With the filling of voids (r2SCAN), we obtain for LiSc2Ti2N5 in P41 (element: Cu) a Cu atoms taken up per formula unit of 1.